Simulation summary

Within r²SCAN, Al6P2AsSb3 (P3m1) is found to have an incompressibility of 67 GPa.
Within PBEsol, In<sub>6</sub>GaAs<sub>7</sub> (R3) (using the In<sub>6</sub>GaP<sub>7</sub> cell parameters) is found to have a calculated min. direct gap of 0.281 eV.